Computed values

Within r²SCAN, an O atom (bonded to 3 In and 1 Zn; to 2 In and 1 Zn without the defect; 2.52 Å from the defect) at an O vacancy with one H 2.3 Å away (charge -1; as H on metal; the missing O was bonded to 1 In and 2 Ga; the metals nearest to the vacant site are Ga at 1.7 Å, In at 1.7 Å, Ga at 2.2 Å, Zn at 3.2 Å and In at 3.2 Å) in non-crystalline In–Ga–Zn oxide with [In]:[Ga]:[Zn] = 2:1:1 (remark: not checked against measurements; a learned potential made the glass; it may ionize in a larger cell; metals trap two of the electrons, and in HSE06 such forms are almost never as stable as charge +1; without the cell's charged background, about 0.2 eV higher per unit of positive charge; with the core hole its sign may differ) is found to have an initial-state O 1s binding-energy shift (relative to its element's mean in the defect-free film) of -0.10 eV and an initial-state O 1s binding-energy shift (relative to the same atom without the defect) of -0.06 eV.
Within r²SCAN, an O atom (bonded to 4 Zn; 3.09 Å from the defect) at interstitial H (charge -1; as H on metal; nearest metals Zn at 1.9 Å, In at 1.9 Å, Zn at 2.2 Å, Zn at 2.5 Å and Zn at 3.2 Å) in amorphous In-Ga-Zn oxide (In:Ga:Zn = 1:1:4) (remark: not checked against measurements; a learned potential made the glass; usually not the lowest form at this charge; includes a lasting rearrangement of the glass; without the cell's charged background, about 0.2 eV higher per unit of positive charge; with the core hole its sign may differ) is found to have an initial-state O 1s binding-energy shift (relative to its element's mean in the defect-free film) of -0.24 eV and an initial-state O 1s binding-energy shift (relative to the same atom without the defect) of -0.10 eV.
An O atom (neighbours Ga at 1.83 Å (which has 4 O), Ga at 1.84 Å (4 O), Zn at 1.94 Å (4 O); 2.24 Å from the defect) at an O vacancy holding one H (charge +1; as H on metal; the missing O was bonded to 2 Ga and 1 Zn; nearest metals Ga at 1.6 Å, Zn at 2.4 Å, Ga at 2.4 Å, Ga at 3.1 Å and Ga at 3.1 Å) in amorphous Ga-Zn oxide (Ga:Zn = 2:1) was studied in r²SCAN (remark: not checked against measurements; a learned potential made the glass; without the cell's charged background, about 0.2 eV higher per unit of positive charge; with the core hole its sign may differ), where its initial-state O 1s binding-energy shift (relative to its element's mean in the defect-free film) equals 0.31 eV and its initial-state O 1s binding-energy shift (relative to the same atom without the defect) equals 0.46 eV.
An O atom (bonded to 3 In and 1 Zn; 2.73 Å from the defect) at an O vacancy with one H 6.0 Å away (charge -1; as H on metal; the missing O was bonded to 1 In and 2 Ga; the metals nearest to the vacant site are In at 2.0 Å, Zn at 2.3 Å, Ga at 2.5 Å, Ga at 3.0 Å and In at 3.1 Å) in non-crystalline In–Ga–Zn oxide with [In]:[Ga]:[Zn] = 2:3:1 was studied in r²SCAN (remark: not checked against measurements; a learned potential made the glass; it may ionize in a larger cell; metals trap two of the electrons, and in HSE06 such forms are almost never as stable as charge +1; without the cell's charged background, about 0.2 eV higher per unit of positive charge; with the core hole its sign may differ), where its initial-state O 1s binding-energy shift (relative to its element's mean in the defect-free film) equals -0.40 eV and its initial-state O 1s binding-energy shift (relative to the same atom without the defect) equals -0.26 eV.
Within r²SCAN, an O atom (neighbours Ga at 1.81 Å (which has 4 O), Zn at 1.87 Å (3 O), Zn at 1.93 Å (4 O); 3.08 Å from the defect) at an O vacancy (charge +2; the missing O was bonded to 3 Ga; nearest metals Ga at 1.8 Å, Ga at 2.2 Å, Ga at 2.5 Å, Zn at 2.9 Å and Zn at 3.8 Å) in a-GaZnO (Ga:Zn = 1:1) (remark: not checked against measurements; a learned potential made the glass; includes a lasting rearrangement of the glass; without the cell's charged background, about 0.2 eV higher per unit of positive charge; with the core hole its sign may differ) is found to have an initial-state O 1s binding-energy shift (relative to its element's mean in the defect-free film) of -0.06 eV and an initial-state O 1s binding-energy shift (relative to the same atom without the defect) of 0.68 eV.
Within r²SCAN, an O atom (bonded to 1 In and 2 Ga; 3.93 Å from the defect) at interstitial H (charge +1; as a hydroxyl; nearest metals Ga at 2.3 Å, Zn at 2.4 Å, Zn at 2.4 Å, Ga at 2.7 Å and Ga at 3.0 Å) in non-crystalline In–Ga–Zn oxide with [In]:[Ga]:[Zn] = 1:4:1 (remark: not checked against measurements; a learned potential made the glass; without the cell's charged background, about 0.2 eV higher per unit of positive charge; with the core hole its sign may differ) is found to have an initial-state O 1s binding-energy shift (relative to its element's mean in the defect-free film) of -0.14 eV and an initial-state O 1s binding-energy shift (relative to the same atom without the defect) of -0.03 eV.
An O atom (bonded to 3 In and 1 Zn; 1.65 Å from the defect) at interstitial H (charge +1; as a hydroxyl; nearest metals Ga at 2.4 Å, Zn at 2.4 Å, Zn at 2.6 Å, In at 2.6 Å and In at 2.7 Å) in non-crystalline In–Ga–Zn oxide with [In]:[Ga]:[Zn] = 3:2:1 was studied in r²SCAN (remark: not checked against measurements; a learned potential made the glass; without the cell's charged background, about 0.2 eV higher per unit of positive charge; with the core hole its sign may differ), where its initial-state O 1s binding-energy shift (relative to its element's mean in the defect-free film) equals 0.06 eV and its initial-state O 1s binding-energy shift (relative to the same atom without the defect) equals 0.18 eV.
An O atom (bonded to 1 In, 1 Ga and 1 Zn; 3.20 Å from the defect) at interstitial H (charge -1; as a hydroxyl; nearest metals Zn at 2.2 Å, Ga at 2.2 Å, In at 2.7 Å, Zn at 2.8 Å and Ga at 3.1 Å) in amorphous In-Ga-Zn oxide (In:Ga:Zn = 1:2:1) was studied in r²SCAN (remark: not checked against measurements; a learned potential made the glass; metals trap two of the electrons, and in HSE06 such forms are almost never as stable as charge +1; without the cell's charged background, about 0.2 eV higher per unit of positive charge; with the core hole its sign may differ), where its initial-state O 1s binding-energy shift (relative to its element's mean in the defect-free film) equals -0.54 eV and its initial-state O 1s binding-energy shift (relative to the same atom without the defect) equals 0.06 eV.
Within r²SCAN, an O atom (bonded to 4 Zn; 3.60 Å from the defect) at interstitial H (charge -1; as H on metal; nearest metals Zn at 1.6 Å, Ga at 1.7 Å, Ga at 3.1 Å, Zn at 3.2 Å and Zn at 3.4 Å) in a-GaZnO (Ga:Zn = 1:5) (remark: not checked against measurements; a learned potential made the glass; usually not the lowest form at this charge; without the cell's charged background, about 0.2 eV higher per unit of positive charge; with the core hole its sign may differ) is found to have an initial-state O 1s binding-energy shift (relative to its element's mean in the defect-free film) of -0.39 eV and an initial-state O 1s binding-energy shift (relative to the same atom without the defect) of 0.07 eV.
An O atom (bonded to 3 In; 3.40 Å from the defect) at an O vacancy (charge 0; the missing O was bonded to 1 In and 2 Ga; nearest metals Ga at 1.5 Å, In at 1.5 Å, Ga at 2.5 Å, Ga at 3.3 Å and In at 3.4 Å) in a-InGaO (In:Ga = 1:2) was studied in r²SCAN (remark: not checked against measurements; a learned potential made the glass; with the core hole its sign may differ), where its initial-state O 1s binding-energy shift (relative to its element's mean in the defect-free film) equals -0.75 eV and its initial-state O 1s binding-energy shift (relative to the same atom without the defect) equals -0.23 eV.
An O atom (bonded to 1 In and 2 Ga; 3.42 Å from the defect) at interstitial H (charge +1; as a hydroxyl; nearest metals Ga at 2.3 Å, Ga at 2.4 Å, Ga at 2.7 Å, Ga at 2.8 Å and In at 2.9 Å) in a-InGaO (In:Ga = 1:1) was studied in r²SCAN (remark: not checked against measurements; a learned potential made the glass; without the cell's charged background, about 0.2 eV higher per unit of positive charge; with the core hole its sign may differ), where its initial-state O 1s binding-energy shift (relative to its element's mean in the defect-free film) equals 0.03 eV and its initial-state O 1s binding-energy shift (relative to the same atom without the defect) equals 0.06 eV.
An O atom (bonded to 2 Ga and 2 Zn; 2.73 Å from the defect) at interstitial H (charge +1; as a hydroxyl; nearest metals Ga at 2.2 Å, Zn at 2.4 Å, Zn at 2.6 Å, Ga at 2.9 Å and In at 2.9 Å) in amorphous In-Ga-Zn oxide (In:Ga:Zn = 2:1:3) was studied in r²SCAN (remark: not checked against measurements; a learned potential made the glass; without the cell's charged background, about 0.2 eV higher per unit of positive charge; with the core hole its sign may differ), where its initial-state O 1s binding-energy shift (relative to its element's mean in the defect-free film) equals -0.53 eV and its initial-state O 1s binding-energy shift (relative to the same atom without the defect) equals 0.00 eV.
An O atom (bonded to 4 In; 3.93 Å from the defect) at an O vacancy with one H 4.6 Å away (charge -1; as H on metal; the missing O was bonded to 3 In and 1 Zn; the metals nearest to the vacant site are In at 1.7 Å, In at 2.3 Å, In at 2.5 Å, In at 2.5 Å and Zn at 3.5 Å) in a-InZnO (In:Zn = 1:1) was studied in r²SCAN (remark: not checked against measurements; a learned potential made the glass; it may ionize in a larger cell; metals trap two of the electrons, and in HSE06 such forms are almost never as stable as charge +1; without the cell's charged background, about 0.2 eV higher per unit of positive charge; with the core hole its sign may differ), where its initial-state O 1s binding-energy shift (relative to its element's mean in the defect-free film) equals -0.26 eV and its initial-state O 1s binding-energy shift (relative to the same atom without the defect) equals -0.10 eV.
An O atom (bonded to 3 In and 1 Zn; 3.19 Å from the defect) at an O vacancy holding one H (charge +1; as H on metal; the missing O was bonded to 3 In; nearest metals In at 2.1 Å, In at 2.3 Å, In at 2.4 Å, Zn at 3.1 Å and In at 3.8 Å) in a-InZnO (In:Zn = 5:1) was studied in r²SCAN (remark: not checked against measurements; a learned potential made the glass; without the cell's charged background, about 0.2 eV higher per unit of positive charge; with the core hole its sign may differ), where its initial-state O 1s binding-energy shift (relative to its element's mean in the defect-free film) equals -0.07 eV and its initial-state O 1s binding-energy shift (relative to the same atom without the defect) equals 0.04 eV.
An O atom (bonded to 2 In and 2 Zn; 2.73 Å from the defect) at an O vacancy holding one H (charge -1; as H on metal; the missing O was bonded to 1 In, 1 Ga and 1 Zn; nearest metals Ga at 1.5 Å, Zn at 1.7 Å, In at 2.3 Å, Zn at 3.0 Å and Zn at 3.3 Å) in a-InGaZnO₄ at a low density of 5.24 g/cm³ was studied in r²SCAN (remark: not checked against measurements; a learned potential made the glass; it may ionize in a larger cell; metals trap two of the electrons, and in HSE06 such forms are almost never as stable as charge +1; without the cell's charged background, about 0.2 eV higher per unit of positive charge; with the core hole its sign may differ), where its initial-state O 1s binding-energy shift (relative to its element's mean in the defect-free film) equals -0.12 eV and its initial-state O 1s binding-energy shift (relative to the same atom without the defect) equals 0.09 eV.
Within r²SCAN, an O atom (bonded to 1 In and 2 Zn; 3.20 Å from the defect) at an O vacancy (charge 0; the missing O was bonded to 1 In and 3 Zn; nearest metals Zn at 1.8 Å, Zn at 1.9 Å, In at 2.2 Å, Zn at 2.8 Å and Zn at 3.4 Å) in a-InZnO (In:Zn = 1:3) (remark: not checked against measurements; a learned potential made the glass; with the core hole its sign may differ) is found to have an initial-state O 1s binding-energy shift (relative to its element's mean in the defect-free film) of -0.15 eV and an initial-state O 1s binding-energy shift (relative to the same atom without the defect) of 0.17 eV.
An O atom (bonded to 2 Ga and 1 Zn; 2.86 Å from the defect) at interstitial H (charge -1; as a hydroxyl; nearest metals Ga at 2.3 Å, Ga at 2.4 Å, Ga at 2.4 Å, Zn at 2.7 Å and Ga at 3.1 Å) in a-GaZnO (Ga:Zn = 5:1) was studied in r²SCAN (remark: not checked against measurements; a learned potential made the glass; metals trap two of the electrons; includes a lasting rearrangement of the glass; without the cell's charged background, about 0.2 eV higher per unit of positive charge; with the core hole its sign may differ), where its initial-state O 1s binding-energy shift (relative to its element's mean in the defect-free film) equals 0.05 eV and its initial-state O 1s binding-energy shift (relative to the same atom without the defect) equals 0.08 eV.
Within r²SCAN, an O atom (bonded to 3 In and 1 Zn; 3.25 Å from the defect) at an O vacancy (charge 0; the missing O was bonded to 4 In; nearest metals In at 1.7 Å, In at 2.4 Å, In at 2.5 Å, In at 2.8 Å and Zn at 3.7 Å) in a-InZnO (In:Zn = 2:1) (remark: not checked against measurements; a learned potential made the glass; includes a lasting rearrangement of the glass; with the core hole its sign may differ) is found to have an initial-state O 1s binding-energy shift (relative to its element's mean in the defect-free film) of -0.15 eV and an initial-state O 1s binding-energy shift (relative to the same atom without the defect) of 0.08 eV.
An O atom (bonded to 1 In and 2 Ga; 2.78 Å from the defect) at an O vacancy (charge 0; the missing O was bonded to 2 In and 1 Ga; nearest metals In at 1.3 Å, In at 1.8 Å, Ga at 2.9 Å, Zn at 3.3 Å and Zn at 3.5 Å) in non-crystalline In–Ga–Zn oxide with [In]:[Ga]:[Zn] = 1:3:2 was studied in r²SCAN (remark: not checked against measurements; a learned potential made the glass; with the core hole its sign may differ), where its initial-state O 1s binding-energy shift (relative to its element's mean in the defect-free film) equals 0.28 eV and its initial-state O 1s binding-energy shift (relative to the same atom without the defect) equals 0.28 eV.
An O atom (bonded to 2 In and 2 Zn; to 3 In and 1 Zn without the defect; 3.79 Å from the defect) at an O vacancy (charge +2; the missing O was bonded to 3 In; nearest metals In at 2.4 Å, In at 2.5 Å, In at 3.0 Å, Zn at 3.1 Å and In at 3.2 Å) in non-crystalline In–Ga–Zn oxide with [In]:[Ga]:[Zn] = 3:1:1 was studied in r²SCAN (remark: not checked against measurements; a learned potential made the glass; without the cell's charged background, about 0.2 eV higher per unit of positive charge; with the core hole its sign may differ), where its initial-state O 1s binding-energy shift (relative to its element's mean in the defect-free film) equals -0.14 eV and its initial-state O 1s binding-energy shift (relative to the same atom without the defect) equals -0.29 eV.
An O atom (bonded to 2 In, 1 Ga and 1 Zn; 2.88 Å from the defect) at an O vacancy holding one H (charge +1; as H on metal; the missing O was bonded to 3 In; nearest metals In at 2.1 Å, In at 2.3 Å, In at 2.5 Å, Zn at 3.4 Å and In at 3.5 Å) in non-crystalline In–Ga–Zn oxide with [In]:[Ga]:[Zn] = 5:1:6 was studied in r²SCAN (remark: not checked against measurements; a learned potential made the glass; without the cell's charged background, about 0.2 eV higher per unit of positive charge; with the core hole its sign may differ), where its initial-state O 1s binding-energy shift (relative to its element's mean in the defect-free film) equals 0.44 eV and its initial-state O 1s binding-energy shift (relative to the same atom without the defect) equals 0.05 eV.
An O atom (bonded to 4 Zn; 3.23 Å from the defect) at interstitial H (charge -1; as H on metal; nearest metals Zn at 1.6 Å, Zn at 1.7 Å, Zn at 2.9 Å, Zn at 3.2 Å and Zn at 3.2 Å) in amorphous In-Zn oxide (In:Zn = 1:5) was studied in r²SCAN (remark: not checked against measurements; a learned potential made the glass; usually not the lowest form at this charge; includes a lasting rearrangement of the glass; without the cell's charged background, about 0.2 eV higher per unit of positive charge; with the core hole its sign may differ), where its initial-state O 1s binding-energy shift (relative to its element's mean in the defect-free film) equals -0.46 eV and its initial-state O 1s binding-energy shift (relative to the same atom without the defect) equals 0.16 eV.
An O atom (bonded to 1 Ga and 2 Zn; 3.38 Å from the defect) at an O vacancy (charge 0; the missing O was bonded to 1 Ga and 3 Zn; nearest metals Zn at 1.4 Å, Ga at 1.7 Å, Zn at 1.9 Å, Zn at 2.4 Å and Zn at 3.4 Å) in a-GaZnO (Ga:Zn = 1:2) was studied in r²SCAN (remark: not checked against measurements; a learned potential made the glass; with the core hole its sign may differ), where its initial-state O 1s binding-energy shift (relative to its element's mean in the defect-free film) equals -0.05 eV and its initial-state O 1s binding-energy shift (relative to the same atom without the defect) equals 0.03 eV.
Within r²SCAN, an O atom (bonded to 2 In, 1 Ga and 1 Zn; 2.51 Å from the defect) at an O vacancy holding two H (charge 0; as two H on metals; the missing O was bonded to 2 In, 1 Ga and 1 Zn; nearest metals In at 2.0 Å, In at 2.2 Å, Ga at 2.3 Å, Zn at 2.8 Å and Ga at 3.3 Å) in non-crystalline In–Ga–Zn oxide with [In]:[Ga]:[Zn] = 3:1:2 (remark: not checked against measurements; a learned potential made the glass; includes a lasting rearrangement of the glass; with the core hole its sign may differ) is found to have an initial-state O 1s binding-energy shift (relative to its element's mean in the defect-free film) of 0.59 eV and an initial-state O 1s binding-energy shift (relative to the same atom without the defect) of 0.25 eV.